Calculated properties

Calculations on PbMn3 in P63/mmc with optB86b-vdW yield a net magnetic moment μ of 1.19 μB per atom. With DFT (PBEsol), we obtain for CoPrSi in P4/nmm a heat of formation of -0.72 eV atom⁻¹. Calculations on RbKI2BrCl in P1 with PET-MAD-S 1.6 (machine-learned potential) yield a B_0 of 11 GPa. With DFT (PBEsol), we obtain for ZnPbMg2Se4 in I-42m an ε_s of 10.3. With DFT (PBEsol), we obtain for GaCu2Sr in R-3m an electron-phonon resistivity at 300 K of 13.7 μΩ·cm. Calculations on InB4N5 in I-4m2 with HSE06 hybrid DFT (remark: doubtful) yield an average electron effective mass of 4.89 mₑ. With rVV10, we obtain for HfPtS2Se2 in P-3m1 a theoretical bandgap of 0.29 eV. With SCAN+rVV10, we obtain for Zn2ZrHf in P4/mmm an atomic volume of 17.6 Å³ per atom. Calculations on Mo2WTaN4 in P-3m1 (under an applied pressure of 3 GPa) with DFT-LDA yield an atomic volume of 9.8 Å³ per atom. With DFT-LDA, we obtain for InZn2LiO4 in I-42m (remark: doubtful: it includes the strain energy of another functional's geometry) a heat of formation of -1.79 eV atom⁻¹. Calculations on In2Ga2STe3 in P3m1 with PBEsol+D3(BJ) (remark: doubtful: it includes the strain energy of another functional's geometry) yield a heat of formation of -0.27 eV atom⁻¹. Calculations on FeCrV2 in Fm-3m with r2SCAN meta-GGA yield a softest optical mode frequency at q = 0 (negative if unstable) of 260.2 cm⁻¹.